With DFT (r2SCAN), we obtain for a (010)-oriented film of Cu1 Ge1 P3 Si1 (approximately 8 Å thick, indexed in the ordered unit cell, with As on the outermost P sites) an ionization potential of 5.2 eV.

Calculations on a (110)-oriented Al1 Cu2 Ta1 surface in P4/mmm, no. 123 (thickness t = 10.1 Å) with DFT-PBEsol yield a work function of 4.4 eV.

Calculations on Ge5Sb3 in Pm-3m with AM05 yield a highest zone-centre vibration of the computed cell of 160.3 cm⁻¹.

Calculations on F3 Li2 Rb1 in I4/mmm, no. 139 with GW (G0W0@r²SCAN) yield a calculated band gap of 11.1 eV.

Calculations on a (11-20)-oriented Al2 H2 Sr1 surface in P-3m1, no. 164 (thickness t = 9.0 Å) with vdW-DF2 yield a density of states within about 0.2 eV of the Fermi level of 0.396 states/eV per atom.

With HSE12s, we obtain for a (100)-oriented Cl5 Cs2 Mo1 O1 surface in I4mm, no. 107 (thickness t = 3.6 Å) a calculated band gap of 3.3 eV.

Calculations on a (100)-oriented Ge1 Rh1 Zr4 surface in I422, no. 97 (thickness t = 9.8 Å) with r²SCAN+SOC yield a work function of 3.2 eV.

With DFT (r2SCAN), we obtain for PdNi2Ge2Si in P4mm an elastic constant C33 of 269.6 GPa, an elastic constant C44 of 53.05 GPa, a Poisson's ratio (Hill average) of 0.347, a longitudinal speed of sound in a polycrystal of 5.160 km/s, a transverse speed of sound in a polycrystal of 2.495 km/s and an elastic Debye temperature of 347.1 K.